First-principles data

We ran DFT (r2SCAN) on CuGa2AsS2 (space group I-4m2) and found that its formation energy per atom is -0.59 eV atom⁻¹.

We ran r2SCAN+rVV10 on the (10-1) surface of As₁₅Te₂S₁₆Br₁₅ (space group P1, triclinic) and found that its surface formation energy is 0.28 J/m².

When HgSi₇P₁₆O₅₆ (space group P-1, triclinic) (non-spin-polarized) is calculated with DFT (r2SCAN), the formation energy per atom is -2.35 eV atom⁻¹.

When the (20-1) surface of SnLa₃LiTe₃ (space group Cc, monoclinic) is calculated with r2SCAN+rVV10, the surface formation energy is 0.71 J/m².

We ran hybrid DFT (HSE06) on Be₂TeO₅ (space group C2/c, monoclinic) and found that its theoretical minimum direct band gap is 4.65 eV and its theoretical SOC-corrected band gap is 4.55 eV.

We ran DFT (r2SCAN) on Ti₁₆O₃₁ (space group Imm2, orthorhombic) and found that its formation energy per atom is -3.28 eV atom⁻¹.

We ran r2SCAN+rVV10 on the (01-18) surface of MgHf2N2Se2 (space group R-3m) and found that its surface formation energy is 1.11 J/m².

We ran DFT (r2SCAN) on the (301) surface of Sn₂Co (space group I4/mcm, tetragonal) and found that its work function Φ is 4.31 eV.

We ran HSEsol on AlGaBaSe₄ (space group I222, orthorhombic) and found that its average volume per atom is 28.0 A^3/atom.

We ran DFT (PBEsol) on the (21-30) surface of VNi2Be (space group P63/mmc) (no spin) and found that its work function Φ is 4.58 eV.

When MnCa₂O₄ (space group Pbam, orthorhombic) is calculated with hybrid DFT (HSE06), the average volume per atom is 11.7 A^3/atom.

We ran r2SCAN+rVV10 on the (1-20) surface of FeW₄N₇₀Br (space group P1, triclinic) (remark: perhaps lowered by a distortion) and found that its surface formation energy is 0.41 J/m².

When the (010) surface of M-type TaHoO₄ is calculated with DFT (r2SCAN), the surface formation energy is 0.83 J/m².

We ran hybrid DFT (HSE06) on Ti₂In₂O₇ (space group C2/m, monoclinic) and found that its theoretical minimum direct band gap is 4.86 eV and its theoretical SOC-corrected band gap is 4.86 eV.

Experiment gives Sb2Te3 (R-3m) a band gap of 0.3 eV (tetradymite, 298 K). When rhombohedral Sb2Te3 (space group R-3m) is calculated with hybrid DFT (HSE06) (remark: without spin-orbit coupling), the theoretical energy band gap is 0.43 eV.

We ran hybrid DFT (HSE06) on NaCa3TaO6 (space group R-3c) and found that its theoretical energy band gap is 5.62 eV.

We ran DFT (r2SCAN) on the (111) surface of RhTa₃Ge₂C (space group Fd-3m, cubic) and found that its surface formation energy is 1.94 J/m².

We ran DFT (r2SCAN) on Au₆Pd₁₇Ti₃Mg₂ (space group P4/mmm, tetragonal) and found that its bulk modulus B_0 is 167 GPa.

We ran r2SCAN+rVV10 on Y₃KS₅ (space group Cmcm, orthorhombic) and found that its modulus of rigidity is 29 GPa and its E is 74 GPa.

When HgBaTe₂ (space group P2₁/c, monoclinic) is calculated with r2SCAN+rVV10, the bulk modulus B_0 is 23 GPa.

Experimentally, CoP (Pnma) has a formation enthalpy of -35 kcal/mol (298 K). When CoP (space group Pbca, orthorhombic) is calculated with DFT (r2SCAN), the formation energy per atom is -0.42 eV atom⁻¹.

We ran DFT (r2SCAN) on the (010) surface of In3AlAs4 (space group Amm2) and found that its surface formation energy is 0.76 J/m².

We ran DFT (r2SCAN) on FeB-type PtY and found that its theoretical density is 10.69 g/cm^3, its formation energy ΔE_cp relative to the most competing phases is -96 meV per atom, its cohesive energy E_c is 6.25 eV atom⁻¹ and its density of states at the Fermi level is 0.57 per eV per atom.

We ran DFT (r2SCAN) on Co2O(PO4) (space group I41/amd) and found that its average volume per atom is 10.7 A^3/atom.

When Au₄Nb₂Ta₇C₆ (space group P2/m, monoclinic) is calculated with DFT (PBEsol), the average volume per atom is 13.7 A^3/atom.

When Y2Ta3Ge4 (space group P41212) is calculated with DFT (r2SCAN), the theoretical energy band gap is 0.00 eV.

We ran r2SCAN+rVV10 on the (001) surface of Tl3LuIn2Se6 (space group C2/m) and found that its surface formation energy is 0.32 J/m².

When SnCs₂O₃ (space group Cmcm, orthorhombic) is calculated with hybrid DFT (HSE06), the theoretical minimum direct band gap is 4.22 eV, the theoretical SOC-corrected band gap is 4.21 eV, the theoretical density is 5.57 g/cm^3 and the formation energy ΔE_cp relative to the most competing phases is -36 meV per atom.

When Cs₂₀As₄PoS₁₅F₈ (space group Cm, monoclinic) is calculated with HSEsol, the average volume per atom is 35.5 A^3/atom.

We ran DFT (r2SCAN) on W₄YCaBa₄N₁₂ (space group Cmmm, orthorhombic) and found that its theoretical density is 7.85 g/cm^3, its cohesive energy E_c is 5.80 eV atom⁻¹ and its density of states at the Fermi level is 0.088 per eV per atom.

We ran hybrid DFT (HSE06) on Ta₈CuY₄KCs₂O₂₈ (space group C2, monoclinic) and found that its formation energy per atom is -2.98 eV atom⁻¹.

We ran DFT (r2SCAN) on Cu₃La₄Si₃HI (space group P3m1, trigonal) and found that its formation energy per atom is -0.79 eV atom⁻¹.